According to BLYP, Y at the Ta position in Ta2O5 (Pmmn) (12.5% Y-doped) (remark: doubtful: the moment doesn't fit the electron count, so bands are partly filled on this k-mesh) has a net magnetic moment of the simulation cell (spin only) of 1.299 Bohr magnetons and a maximum local spin moment of 0.524 Bohr magnetons.

According to DFT-PBEsol, ordered CdS0.2Se0.8 (I-4m2) (remark: without LO-TO splitting) has a highest Γ-point phonon frequency of 259 1/cm.

According to DFT-r2SCAN, a (010)-oriented surface of MnCu2Zn6 (C2/m) (5.7 Å thick film) (remark: not the ground state) has a workfunction of 4.22 eV.

According to DFT-r2SCAN, LaPd8In2 (P-1) has an atomic volume of 17.2 Å3/atom.

At the DFT-HSE06 level, a neutral In interstitial in MoZnInF6 (P312) (27-atom cell) (remark: doubtful: the k-mesh, or the interpolation on it, may be too coarse) shows a calculated gap between the highest occupied and lowest unoccupied levels of 0.000 eV.

At the r2SCAN+D3(BJ) level, a sheet of Ta7Se12 (C2/m) (2 layers) shows a workfunction of 5.51 eV.

At the DFT-r2SCAN level, In at the Cd position in ordered Cd0.5Hg0.5S (I-42d) (on 1 of 8 sublattice sites) shows a calculated widest gap in the density of states around EF of 0.570 eV and a calculated gap between the highest occupied and lowest unoccupied levels of 0.000 eV.

At the DFT-HSE06 level, a neutral Ni vacancy defect (next to 2 In, 6 Ni, 2 Sb and 1 Sn) in Ni6In2SnSb (Pmm2) (30-atom supercell, elemental reference states) (remark: doubtful: it includes the strain energy of another functional's geometry) shows an E_form of -0.25 eV.

According to DFT-HSE06, Ca5Ir3S9O3 (P-62m) (remark: doubtful: the cells may be in different spin or electronic states, so their differences needn't come from the stated change) has an electronic DOS in a window of about ±0.4 eV centered on the Fermi energy of 0.235 states/eV per atom.

According to DFT-r2SCAN, a (110)-oriented surface of HgPb2Br4 (C2/m) (8.4 Å thick film) has a mean nearest-neighbor separation of 2.891 Å, a separation of the film's two opposite outermost atomic planes of 6.902 Å and a minimum distance between any two atoms of 2.784 Å.

At the DFT-HSE06 level, Pt at the Zn position in ZnO (on 1 of 18 sublattice sites) (remark: doubtful: it includes the strain energy of another functional's geometry) shows an energy of substitution of 5.27 eV.

According to SevenNet-l3i5 (machine-learned potential), V8CrW3 (C2/m) has a polycrystalline shear wave velocity of 2.353 km/s and a Debye characteristic temperature from elastic data of 329.8 K.

At the DFT-PBEsol level, the (110) surface of MnCo5Ga4 (P4/mmm) (6.0 Å film) shows a net magnetic moment μ of 0.45 μB/atom.

According to MACE-MPA-0 (machine-learned potential), pyrochlore Lu2Ti2O7 has a formation energy from the elements of -3.51 eV/atom.

According to PBEsol+DMFT, Ca at the Ba position (8-fold site) in Ba6Ni5O15 (R32) (on 1 of 6 sublattice sites) has a highest long-lived on-site d-electron moment in the paramagnetic (PM) phase of 1.920 Bohr magnetons and a largest equal-time local magnetic moment of any d shell of 1.949 Bohr magnetons.

At the DFT-PBEsol level, Y4Cu4O4Se3S (I4mm) shows a hole eff. mass (directional harmonic avg.) of 0.575 mₑ, a Hill shear modulus of 41.92 GPa, a Hill-averaged Young's modulus of 109.5 GPa, a maximum zone-centre vibrational frequency of the computational cell of 595.1 1/cm, an enthalpy of mixing ΔH_mix from the P4/nmm end members YCuOSe and YCuOS of 1.320 meV per atom and a Voigt-Reuss-Hill Poisson ratio ν_VRH of 0.306.

At the HISS level, a sheet of Bi2Sb4Se4Te5 (Cm) (1 layer) shows a calculated lowest direct bandgap of 1.188 eV.

According to DFT-PBEsol, a neutral Mg vacancy in CaMg6Y2 (P-31m) (54-atom cell, from the pure elements) has an E_form of 1.27 eV.

According to DFT (LDA), Cl substituting for N in Mn6CN2 (P-31m) (1 in 6) (remark: doubtful: it includes the strain energy of another functional's geometry) has an energy of substitution of 6.48 eV.

At the DFT-PBEsol level, Co4InS8 (F-43m) shows a min. optical phonon freq. at Γ (imag. as negative) of 111.4 1/cm.

At the DFT-PBEsol level, a neutral O interstitial in BaSrZnAl (R3m) (28-atom cell) shows an electronic DOS in a window of about ±0.4 eV centered on the Fermi energy of 0.932 states/eV per atom.

According to DFT (LDA), a (10-10)-oriented surface of NiAs-type NbS (P63/mmc) (11.3 Å thick film) (remark: doubtful: it includes the strain energy of another functional's geometry) has an E_surf of 1.20 J/m^2.

According to DFT (LDA), a (10-10)-oriented surface of MnAl6Si2 (P-62m) (5.9 Å thick film) has an electronic DOS in a window of about ±0.2 eV centered on the Fermi energy of 0.407 states/eV per atom and a maximum local spin moment of 1.374 Bohr magnetons.

At the DFT-HSE06 level, a neutral Al antisite on the La site in La2Pd4Al3Si (P-4m2) (30 atoms/cell) shows an electronic DOS in a window of about ±0.4 eV centered on the Fermi energy of 0.456 states/eV per atom.